{"compound": "Au7Zn2Ga", "space_group": "C2/c", "method": "r²SCAN", "volume per atom [Å3/atom]": 16.8}
{"compound": "HfNa6F12", "space_group": "P-1, No. 2", "method": "r²SCAN", "volume per atom [Å3/atom]": 13.9}
{"compound": "Sc5Mg2Pd2Ga", "space_group": "P4/mbm", "method": "r²SCAN", "volume per atom [Å3/atom]": 21.3}
{"compound": "In7Pd2Eu", "space_group": "I4/mmm, No. 139", "method": "r²SCAN", "volume per atom [Å3/atom]": 23.4}
{"compound": "Pt4Ir5", "space_group": "I4/mmm, No. 139", "method": "r²SCAN", "volume per atom [Å3/atom]": 14.7}
{"compound": "Ga2Ir2Ca3", "space_group": "Pbcm, No. 57", "method": "r²SCAN", "volume per atom [Å3/atom]": 22.0}
{"compound": "SnAu11Sr", "space_group": "C2/m, No. 12", "method": "r²SCAN", "volume per atom [Å3/atom]": 19.9}
{"compound": "La8P3NSe4", "space_group": "R-3m, No. 166", "method": "r2SCAN+rVV10", "volume per atom [Å3/atom]": 26.7}